[HISS] C in Fd-3m, Nb on C's site, net spin 0 μB at charge +1 and 1 μB at charge 0 (remark: other motions may carry the capture; such barriers missed their lab check, and real ones can be far lower): Marcus barrier for electron capture in charge state +1 = 2.32 eV, Eb (Marcus), hole capture, q = 0 = 1.54 eV
[DFT-HSE06] monoclinic hafnia, complex formed by the N interstitial and Ti incorporated on the Hf sublattice, spin magnetic moments of 0 and 1 μB in charge states +3 and +2, respectively, metastable in charge state +3 (remark: such barriers missed their lab check, and real ones can be far lower): Marcus barrier for electron capture in charge state +3 = 1.67 eV
[HISS] silicon, complex formed by Te at a substitutional site and Sb at a substitutional site, overall spin moment 0 μB when the defect charge is +3, 1 μB when it is +2 (remark: the pair isn't bound at some charges; such barriers missed their lab check, and real ones can be far lower): Marcus barrier for electron capture in charge state +3 = 0.90 eV, classical hole capture barrier at charge +2 from the configuration coordinate diagram = 0.00 eV, Eb (Marcus), hole capture, q = +2 = 0.00 eV
[DD-r²SCAN] zinc(II) selenide, Au incorporated on the Zn sublattice, overall spin moment 1 μB when the defect charge is 0, 0 μB when it is -1 (remark: such barriers missed their lab check, and real ones can be far lower): Eb (Marcus), hole capture, q = -1 = 0.47 eV
[HISS] alpha-Al2O3 in R-3c, F on O's site next to a vacancy of O, net spin 0 μB at charge +3 and 1 μB at charge +2, in a metastable form at charge +3 (remark: the pair isn't bound at some charges; such barriers missed their lab check, and real ones can be far lower): Marcus barrier for electron capture in charge state +3 = 2.41 eV, classical hole capture barrier at charge +2 from the configuration coordinate diagram = 0.69 eV, Eb (Marcus), hole capture, q = +2 = 0.65 eV
[HISS] monoclinic zirconium dioxide, C incorporated on the O sublattice, O site with 3 Zr ligands, mean bond length 2.09 Å, net spin moment 1 μB when the charge is +3 and 2 μB when it is +2 (remark: it has rearranged away from the named sites; one charge is never the lowest (negative U); the spin is unsure; the carrier changes its orbital on the way; one vibration describes it poorly; from an extrapolated curve; such barriers missed their lab check, and real ones can be far lower): Marcus barrier for electron capture in charge state +3 = 0.02 eV
[DD-r²SCAN] gallium(III) arsenide, F incorporated on the As sublattice, overall spin moment 1 μB when the defect charge is +1, 0 μB when it is 0 (remark: one charge is never the lowest (negative U); it has rearranged away from the named sites; one vibration describes it poorly; from an extrapolated curve; such barriers missed their lab check, and real ones can be far lower): Marcus barrier for electron capture in charge state +1 = 0.02 eV, Eb (Marcus), hole capture, q = 0 = 0.06 eV
[DFT-HSE06] bixbyite In2O3 in Ia-3, N on O's site, net spin 0 μB at charge +1 and 1 μB at charge 0 (remark: one charge is never the lowest (negative U); a lower electronic state was found; one vibration describes it poorly; from an extrapolated curve; such barriers missed their lab check, and real ones can be far lower): Marcus barrier for electron capture in charge state +1 = 0.26 eV
[DFT-HSE06] β-Si3N4 in P63/m, P on Si's site next to a vacancy of N, on the N site with 3 Si neighbours at a mean 1.74 Å, net spin 0 μB at charge +2 and 1 μB at charge +1 (remark: one charge is never the lowest (negative U); one vibration describes it poorly; such barriers missed their lab check, and real ones can be far lower): Marcus barrier for electron capture in charge state +2 = 0.90 eV, classical hole capture barrier at charge +1 from the configuration coordinate diagram = 0.00 eV, Eb (Marcus), hole capture, q = +1 = 0.05 eV
[HISS] zinc-blende GaP in F-43m, Nb on Ga's site, net spin 1 μB at charge +1 and 2 μB at charge 0 (remark: such barriers missed their lab check, and real ones can be far lower): Eb (Marcus), hole capture, q = 0 = 0.32 eV
[DFT-HSE06] monoclinic gallium(III) oxide, Re incorporated on the Ga sublattice, Ga site with 6 O ligands, mean bond length 2.00 Å, net spin moment 2 μB when the charge is +2 and 3 μB when it is +1 (remark: the carrier changes its orbital on the way; the host also self-traps holes; such barriers missed their lab check, and real ones can be far lower): Eb (Marcus), hole capture, q = +1 = 0.16 eV
[DFT-HSE06] magnesia, Pd incorporated on the Mg sublattice, overall spin moment 0 μB when the defect charge is +2, 1 μB when it is +1 (remark: the carrier changes its orbital on the way; such barriers missed their lab check, and real ones can be far lower): Marcus barrier for electron capture in charge state +2 = 1.87 eV, classical hole capture barrier at charge +1 from the configuration coordinate diagram = 0.02 eV, Eb (Marcus), hole capture, q = +1 = 0.01 eV
[DD-r²SCAN] diamond-cubic Ge in Fd-3m, C on Ge's site next to N on Ge's site, net spin 0 μB at charge -1 and 1 μB at charge -2, in a metastable form at charge -1 (remark: it has rearranged away from the named sites; one charge is never the lowest (negative U); depends on the cell's size; other motions may carry the capture; such barriers missed their lab check, and real ones can be far lower): Eb (Marcus), hole capture, q = -2 = 0.40 eV
[DD-r²SCAN] rutile titania in P4_2/mnm, Mg incorporated on the Ti sublattice, spin magnetic moments of 0 and 1 μB in charge states 0 and -1, respectively, metastable in charge state -1 (remark: the same atoms are lower as another defect; one charge is never the lowest (negative U); depends on the cell's size; the host also self-traps holes; from an extrapolated curve; such barriers missed their lab check, and real ones can be far lower): Eb (Marcus), hole capture, q = -1 = 1.41 eV